hybrid DFT (HSE06) gives Ni<sub>Hf</sub> in baddeleyite-type hafnia (charge 0, spin 1, about C1 symmetry, nucleus: O with 1 Ni at 1.86 Å and 2 Hf at 2.05 to 2.12 Å, 1.86 Å from the atom with the most spin) (remark: the ground state is unsure) a smallest-magnitude principal value of the ¹⁷O hyperfine tensor of 2.61 MHz, a ¹⁷O A-tensor eigenvalue of intermediate magnitude of -5.58 MHz, a ¹⁷O A-tensor eigenvalue of largest magnitude of -8.20 MHz and a core spin-polarisation contribution to A<sub>iso</sub>(¹⁷O) of -2.19 MHz.

hybrid DFT (HSE06) gives Fe<sub>i</sub> in quartz (silica) (P3<sub>2</sub>21) (charge +1, spin 3/2, about C2 symmetry, nucleus: O with 2 Si at 1.65 Å and 1 Fe at 2.11 Å, 2.11 Å from the atom with the most spin, mean of 2 alike) a smallest-magnitude principal value of the ¹⁷O hyperfine tensor of -4.03 MHz, a ¹⁷O A-tensor eigenvalue of intermediate magnitude of -5.94 MHz, a ¹⁷O A-tensor eigenvalue of largest magnitude of -8.56 MHz and a core spin-polarisation contribution to A<sub>iso</sub>(¹⁷O) of 0.81 MHz.

hybrid DFT (HSE06) predicts that a vacancy of O in hexagonal La2O3 (P-3m1) (charge -2, spin 1, on the O site with 4 La at a mean 2.39 Å, about C3v symmetry, nucleus: O with 4 La at 2.34 to 2.43 Å, 4.64 Å from the atom with the most spin, mean of 3 alike) has a smallest-magnitude principal value of the ¹⁷O hyperfine tensor of -0.01 MHz, a ¹⁷O A-tensor eigenvalue of intermediate magnitude of 0.30 MHz, a ¹⁷O A-tensor eigenvalue of largest magnitude of -2.60 MHz and a core spin-polarisation contribution to A<sub>iso</sub>(¹⁷O) of 0.72 MHz.

hybrid DFT (HSE06) gives V<sub>O</sub>–V<sub>Ti</sub> in antiferrodistortive STO (charge -1, spin 1/2, on the O site with 4 Sr and 2 Ti at a mean 2.49 Å, about C1 symmetry, nucleus: O with 2 Ti at 1.89 to 2.05 Å and 2 Sr at 2.73 Å, 5.04 Å from the atom with the most spin) (remark: this charge is never the stable one; some of the distortion may be the host's own) a smallest-magnitude principal value of the ¹⁷O hyperfine tensor of -0.30 MHz, a ¹⁷O A-tensor eigenvalue of intermediate magnitude of -0.32 MHz, a ¹⁷O A-tensor eigenvalue of largest magnitude of -9.28 MHz and a core spin-polarisation contribution to A<sub>iso</sub>(¹⁷O) of 2.55 MHz.

hybrid DFT (HSE06) predicts that Cu<sub>Ga</sub> in monoclinic gallium(III) oxide (charge +1, spin 3/2, on the Ga site with 6 O at a mean 2.00 Å, about Cs symmetry, nucleus: O with 3 Ga at 1.86 to 2.08 Å and 1 Cu at 2.03 Å, 2.03 Å from the atom with the most spin, mean of 2 alike) has a smallest-magnitude principal value of the ¹⁷O hyperfine tensor of -7.97 MHz, a ¹⁷O A-tensor eigenvalue of intermediate magnitude of -8.03 MHz, a ¹⁷O A-tensor eigenvalue of largest magnitude of -31.3 MHz and a core spin-polarisation contribution to A<sub>iso</sub>(¹⁷O) of 6.12 MHz.

hybrid DFT (HSE06) gives Mg<sub>Zn</sub>–Zn<sub>Ga</sub> in monoclinic IGZO (P2/m) (Ga and Zn ordered in rows, charge 0, spin 1/2, about C1 symmetry, nucleus: O with 1 Ga at 1.94 Å, 1 Mg at 2.04 Å and 1 Zn at 2.08 Å, with the most spin) a smallest-magnitude principal value of the ¹⁷O hyperfine tensor of 67.6 MHz, a ¹⁷O A-tensor eigenvalue of intermediate magnitude of 69.3 MHz, a ¹⁷O A-tensor eigenvalue of largest magnitude of -290 MHz and a core spin-polarisation contribution to A<sub>iso</sub>(¹⁷O) of 102 MHz.

hybrid DFT (HSE06) gives Sn<sub>Zn</sub>–V<sub>Zn</sub> in zinc oxide (charge +1, spin 1/2, about C1 symmetry, nucleus: O with 4 Zn at 1.96 to 1.99 Å, 3.0 Å from the atom with the most spin) a smallest-magnitude principal value of the ¹⁷O hyperfine tensor of 1.50 MHz, a ¹⁷O A-tensor eigenvalue of intermediate magnitude of 1.57 MHz, a ¹⁷O A-tensor eigenvalue of largest magnitude of -17.1 MHz and a core spin-polarisation contribution to A<sub>iso</sub>(¹⁷O) of 5.19 MHz.

hybrid DFT (HSE06) predicts that Ti<sub>Hf</sub> in monoclinic HZO (Pc) (polar orthorhombic phase, Hf and Zr in alternate (001) planes, charge +1, spin 1/2, about C1 symmetry, nucleus: O with 2 Hf at 2.02 to 2.20 Å and 1 Zr at 2.15 Å, 5.08 Å from the atom with the most spin) (remark: a lower, rearranged state exists) has a smallest-magnitude principal value of the ¹⁷O hyperfine tensor of 0.18 MHz, a ¹⁷O A-tensor eigenvalue of intermediate magnitude of 0.22 MHz, a ¹⁷O A-tensor eigenvalue of largest magnitude of -7.93 MHz and a core spin-polarisation contribution to A<sub>iso</sub>(¹⁷O) of 2.19 MHz.

hybrid DFT (HSE06) predicts that V<sub>Ge</sub> in rutile germania (P4<sub>2</sub>/mnm) (charge 0, spin 1, about Cs symmetry, nucleus: O with 3 Ge at 1.85 to 1.94 Å, 3.7 Å from the atom with the most spin, mean of 2 alike) (remark: a lower, rearranged state exists; the state is in doubt; the ground state is unsure) has a smallest-magnitude principal value of the ¹⁷O hyperfine tensor of -0.60 MHz, a ¹⁷O A-tensor eigenvalue of intermediate magnitude of -0.65 MHz, a ¹⁷O A-tensor eigenvalue of largest magnitude of -4.60 MHz and a core spin-polarisation contribution to A<sub>iso</sub>(¹⁷O) of 0.87 MHz.

hybrid DFT (HSE06) gives N<sub>O</sub>–H<sub>i</sub> in sapphire (aluminum oxide) (charge -1, spin 1/2, about C1 symmetry, nucleus: O with 4 Al at 1.83 to 2.00 Å and 1 H at 2.02 Å, 2.02 Å from the atom with the most spin) (remark: this charge is never the stable one) a smallest-magnitude principal value of the ¹⁷O hyperfine tensor of -30.8 MHz, a ¹⁷O A-tensor eigenvalue of intermediate magnitude of -30.9 MHz, a ¹⁷O A-tensor eigenvalue of largest magnitude of -61.0 MHz and a core spin-polarisation contribution to A<sub>iso</sub>(¹⁷O) of 7.46 MHz.

hybrid DFT (HSE06) gives Al<sub>Si</sub>–V<sub>N</sub> in sinoite (disilicon dinitride oxide) (charge +1, spin 1/2, about C1 symmetry, nucleus: O with 2 Si at 1.59 to 1.67 Å, 3.65 Å from the atom with the most spin) (remark: this charge is never the stable one; not fully relaxed) a smallest-magnitude principal value of the ¹⁷O hyperfine tensor of -37.6 MHz, a ¹⁷O A-tensor eigenvalue of intermediate magnitude of -38.1 MHz, a ¹⁷O A-tensor eigenvalue of largest magnitude of -52.0 MHz and a core spin-polarisation contribution to A<sub>iso</sub>(¹⁷O) of 2.90 MHz.

hybrid DFT (HSE06) gives Si<sub>Hf</sub> in zircon-type hafnium silicate (charge +1, spin 1/2, about C1 symmetry, nucleus: O with 2 Si at 1.69 to 1.79 Å and 1 Hf at 2.52 Å, 2.64 Å from the atom with the most spin) (remark: a lower, rearranged state exists) a smallest-magnitude principal value of the ¹⁷O hyperfine tensor of -3.98 MHz, a ¹⁷O A-tensor eigenvalue of intermediate magnitude of -4.08 MHz, a ¹⁷O A-tensor eigenvalue of largest magnitude of -17.9 MHz and a core spin-polarisation contribution to A<sub>iso</sub>(¹⁷O) of 3.54 MHz.

hybrid DFT (HSE06) gives Cu<sub>In</sub> in bixbyite indium(III) oxide (charge 0, spin 1, on the In site with 6 O at a mean 2.18 Å, about S6 symmetry, nucleus: O with 1 Cu at 2.06 Å and 3 In at 2.16 to 2.22 Å, 2.06 Å from the atom with the most spin, mean of 6 alike) a smallest-magnitude principal value of the ¹⁷O hyperfine tensor of -10.7 MHz, a ¹⁷O A-tensor eigenvalue of intermediate magnitude of -10.8 MHz, a ¹⁷O A-tensor eigenvalue of largest magnitude of -49.8 MHz and a core spin-polarisation contribution to A<sub>iso</sub>(¹⁷O) of 10.7 MHz.

hybrid DFT (HSE06) gives C<sub>O</sub> in monoclinic zirconium dioxide (charge -1, spin 1/2, on the O site with 4 Zr at a mean 2.21 Å, about C1 symmetry, nucleus: O with 4 Zr at 2.14 to 2.28 Å, 2.68 Å from the atom with the most spin) (remark: this charge is never the stable one) a smallest-magnitude principal value of the ¹⁷O hyperfine tensor of -1.63 MHz, a ¹⁷O A-tensor eigenvalue of intermediate magnitude of -2.04 MHz, a ¹⁷O A-tensor eigenvalue of largest magnitude of -14.7 MHz and a core spin-polarisation contribution to A<sub>iso</sub>(¹⁷O) of 3.17 MHz.

hybrid DFT (HSE06) predicts that O<sub>C</sub>–F<sub>i</sub> in 4H-silicon carbide (4H polytype, charge 0, spin 1/2, on the quasi-cubic site of C, about Cs symmetry, nucleus: O with 2 Si at 1.63 Å, part of the defect, 2.94 Å from the atom with the most spin) has a smallest-magnitude principal value of the ¹⁷O hyperfine tensor of -28.4 MHz, a ¹⁷O A-tensor eigenvalue of intermediate magnitude of -28.5 MHz, a ¹⁷O A-tensor eigenvalue of largest magnitude of -29.8 MHz and a core spin-polarisation contribution to A<sub>iso</sub>(¹⁷O) of -0.55 MHz.

hybrid DFT (HSE06) predicts that Cu on Ti's site in anatase TiO2 (I41/amd) (charge +2, spin 5/2, about Cs symmetry, nucleus: O with 2 Ti at 1.92 to 1.95 Å and 1 Cu at 1.98 Å, 1.98 Å from the atom with the most spin, mean of 2 alike) (remark: a lower, rearranged state exists) has a smallest-magnitude principal value of the ¹⁷O hyperfine tensor of -8.68 MHz, a ¹⁷O A-tensor eigenvalue of intermediate magnitude of -10.6 MHz, a ¹⁷O A-tensor eigenvalue of largest magnitude of -24.0 MHz and a core spin-polarisation contribution to A<sub>iso</sub>(¹⁷O) of 4.81 MHz.